compound & symmetry & case & measured & theory & result \\
\hline
Cr3Al & Pm-3n & - & - & r2SCAN meta-GGA & density 5.23 g/cm³; atomisation energy per atom 3.51 eV per atom; electronic density of states at the Fermi level N(E$_{F}$) 0.37 per eV per atom \\
Al$_{2}$Mg$_{2}$S$_{3}$Te$_{2}$ & P-3m1 & - & - & r2SCAN meta-GGA & density 3.40 g/cm³; decomposition energy (negative if stable) 32 meV/atom; atomisation energy per atom 3.83 eV per atom \\
B$_{2}$C$_{2}$Ca & I4/mcm & - & - & r2SCAN meta-GGA & density 2.70 g/cm³; decomposition energy (negative if stable) -71 meV/atom; atomisation energy per atom 6.37 eV per atom \\
MgNi$_{2}$Y$_{2}$ & P4/mbm & - & - & r2SCAN meta-GGA & density 5.25 g/cm³; decomposition energy (negative if stable) 2 meV/atom; atomisation energy per atom 4.17 eV per atom; electronic density of states at the Fermi level N(E$_{F}$) 0.72 per eV per atom \\
Nb$_{2}$Ti & Cmcm & - & - & GGA-PBEsol & density 7.57 g/cm³; decomposition energy (negative if stable) 45 meV/atom; electronic density of states at the Fermi level N(E$_{F}$) 1.55 per eV per atom \\
Cu$_{2}$Te$_{3}$Y & C2/m & - & - & r2SCAN+rVV10 & density 6.43 g/cm³; decomposition energy (negative if stable) 61 meV/atom; atomisation energy per atom 4.04 eV per atom \\
Cu$_{2}$Ni$_{5}$Sb & I4/mmm & - & - & r2SCAN meta-GGA & density 9.62 g/cm³; decomposition energy (negative if stable) 41 meV/atom; atomisation energy per atom 4.22 eV per atom; electronic density of states at the Fermi level N(E$_{F}$) 0.63 per eV per atom \\
FeHfSi & Pnma & - & - & r2SCAN meta-GGA & density 9.75 g/cm³; decomposition energy (negative if stable) -60 meV/atom; atomisation energy per atom 5.92 eV per atom; electronic density of states at the Fermi level N(E$_{F}$) 0.21 per eV per atom \\
CaCrO4 & I41/amd & - & density 3.142 g/cm³ (chromatite, X-ray density from cell) & r2SCAN meta-GGA & density 3.17 g/cm³; decomposition energy (negative if stable) -173 meV/atom; atomisation energy per atom 5.35 eV per atom \\
AsCa$_{3}$P$_{2}$ & P-62m & - & - & r2SCAN meta-GGA & density 2.86 g/cm³; decomposition energy (negative if stable) 10 meV/atom; atomisation energy per atom 3.92 eV per atom \\
Fe$_{7}$GaO$_{32}$P$_{8}$ & P1 & - & - & r2SCAN+U & density 2.69 g/cm³; decomposition energy (negative if stable) 28 meV/atom \\
ordered AlSb$_{0.25}$As$_{0.75}$ & P-43m & - & - & r2SCAN+rVV10 & density 3.89 g/cm³; decomposition energy (negative if stable) 30 meV/atom; atomisation energy per atom 3.85 eV per atom \\
LiPrW2O8 & P-1 & - & - & r2SCAN meta-GGA & density 6.76 g/cm³; decomposition energy (negative if stable) -7 meV/atom \\
Cu2SnSe2S & Cmc21 & - & - & r2SCAN meta-GGA & density 5.44 g/cm³; decomposition energy (negative if stable) 41 meV/atom; atomisation energy per atom 3.52 eV per atom \\
CoMn$_{3}$Si & P2$_{1}$3 & - & - & r2SCAN meta-GGA & density 6.74 g/cm³; decomposition energy (negative if stable) 41 meV/atom; atomisation energy per atom 4.09 eV per atom; electronic density of states at the Fermi level N(E$_{F}$) 0.50 per eV per atom \\
N$_{16}$Nb$_{15}$Rh & Fmm2 & - & - & r2SCAN meta-GGA & density 8.36 g/cm³; decomposition energy (negative if stable) 106 meV/atom; atomisation energy per atom 6.76 eV per atom; electronic density of states at the Fermi level N(E$_{F}$) 0.18 per eV per atom \\
YFe2Si2 & I4/mmm & - & - & GGA-PBEsol & density 5.89 g/cm³; decomposition energy (negative if stable) -57 meV/atom; electronic density of states at the Fermi level N(E$_{F}$) 0.88 per eV per atom \\
SeTa$_{2}$Te$_{2}$ & C2/m & - & - & r2SCAN+rVV10 & density 9.29 g/cm³; decomposition energy (negative if stable) 12 meV/atom; atomisation energy per atom 5.45 eV per atom; electronic density of states at the Fermi level N(E$_{F}$) 0.33 per eV per atom \\
ScTe & Fm-3m & - & ScTe (hexagonal, P63/mmc): density 5.65 g/cm³ (298 K) & r2SCAN meta-GGA & density 5.62 g/cm³; atomisation energy per atom 4.41 eV per atom; electronic density of states at the Fermi level N(E$_{F}$) 0.749 per eV per atom \\
Sc2TiO5 & Cmcm & - & - & r2SCAN+U & density 3.61 g/cm³; decomposition energy (negative if stable) 7 meV/atom \\
Ta$_{4}$Tc & R-3m & - & - & r2SCAN meta-GGA & density 15.96 g/cm³; decomposition energy (negative if stable) 45 meV/atom; atomisation energy per atom 7.84 eV per atom; electronic density of states at the Fermi level N(E$_{F}$) 0.86 per eV per atom \\
BiHfSc & I4/mmm & without spin polarization & - & r2SCAN+rVV10 & density 10.17 g/cm³; atomisation energy per atom 4.97 eV per atom; electronic density of states at the Fermi level N(E$_{F}$) 0.91 per eV per atom \\
CaN$_{4}$Ti$_{3}$ & I4/mmm & - & - & r2SCAN meta-GGA & density 4.78 g/cm³; decomposition energy (negative if stable) 185 meV/atom; atomisation energy per atom 6.02 eV per atom; electronic density of states at the Fermi level N(E$_{F}$) 0.35 per eV per atom \\
Ag$_{30}$Mg$_{2}$O & P4/mmm & without spin polarization & - & r2SCAN meta-GGA & density 9.69 g/cm³; atomisation energy per atom 2.89 eV per atom; electronic density of states at the Fermi level N(E$_{F}$) 0.238 per eV per atom \\
Cd$_{12}$PdTe$_{16}$Zn$_{3}$ & I-42m & - & - & r2SCAN+rVV10 & density 5.87 g/cm³; decomposition energy (negative if stable) 57 meV/atom; atomisation energy per atom 2.50 eV per atom \\
BeTe$_{2}$Ti$_{6}$ & P-62m & - & - & r2SCAN meta-GGA & density 5.90 g/cm³; decomposition energy (negative if stable) -24 meV/atom; atomisation energy per atom 4.51 eV per atom; electronic density of states at the Fermi level N(E$_{F}$) 0.51 per eV per atom \\
NaInW2O8 & P2/c & - & density 7.01 g/cm³ (single crystal) & r2SCAN meta-GGA & density 7.10 g/cm³; decomposition energy (negative if stable) -31 meV/atom; atomisation energy per atom 5.78 eV per atom \\
FeZn & P4/mmm & - & - & r2SCAN meta-GGA & density 8.06 g/cm³; decomposition energy (negative if stable) 4 meV/atom; electronic density of states at the Fermi level N(E$_{F}$) 0.39 per eV per atom \\
normal spinel Mg$_{2}$O$_{4}$Sn & - & - & density 4.74 g/cm³ & r2SCAN meta-GGA & density 4.88 g/cm³; decomposition energy (negative if stable) 37 meV/atom; atomisation energy per atom 5.05 eV per atom \\
F$_{5}$SbSr & Pbcm & - & - & r2SCAN meta-GGA & density 4.66 g/cm³; decomposition energy (negative if stable) -33 meV/atom; atomisation energy per atom 4.49 eV per atom \\
full-Heusler Co$_{2}$GeTi & - & - & - & r2SCAN meta-GGA & density 8.10 g/cm³; decomposition energy (negative if stable) -50 meV/atom; atomisation energy per atom 5.01 eV per atom; electronic density of states at the Fermi level N(E$_{F}$) 0.20 per eV per atom \\
Pd3Ag4 & Immm & - & - & r2SCAN meta-GGA & density 11.01 g/cm³; decomposition energy (negative if stable) 5 meV/atom; atomisation energy per atom 3.46 eV per atom; electronic density of states at the Fermi level N(E$_{F}$) 0.36 per eV per atom \\